With r2SCAN molecular dynamics, we obtain for one impact of a neutral 50 eV Ar atom on p(2×2)-reconstructed clean Si(100) with buckled dimers (incident at 75° from the normal, on a line that passes 1.56 Å from Si at the top and 1.55 Å from Si 0.7 Å below the top, slab at 0 K, depths below the host's highest atom, negative above it) (remark: one trajectory, not a mean) a projectile–nearest-atom separation at 0.8 fs of 3.85 Å, a projectile–nearest-atom separation at 5 fs of 3.78 Å, a projectile–nearest-atom separation at 9.2 fs of 3.83 Å, a projectile–nearest-atom separation at 13.4 fs of 3.98 Å, a projectile–nearest-atom separation at 17.6 fs of 4.00 Å and a projectile–nearest-atom separation at 21.7 fs of 3.41 Å. Calculations on one impact of a neutral 6.8 eV Xe atom on clean Pt(111) (projectile launched 45° from the normal, aimed to miss one top-layer platinum atom by 1.40 Å and another by 1.12 Å, 0 K substrate, depths taken from the highest host atom, negative above it) with r2SCAN molecular dynamics (remark: one trajectory, not a mean) yield a projectile–nearest-atom separation at 128.4 fs of 2.29 Å, a projectile–nearest-atom separation at 134.2 fs of 2.28 Å, a projectile–nearest-atom separation at 191.9 fs of 2.67 Å, a projectile–nearest-atom separation at 246.3 fs of 3.23 Å, a projectile–nearest-atom separation at 300.4 fs of 4.01 Å and a projectile–nearest-atom separation at 354.9 fs of 4.49 Å.